DFT results

Crystal; Space group; Theory; Theoretical band gap [eV]
ZnNbVO6; No. 8; DFT-PBEsol; 2.27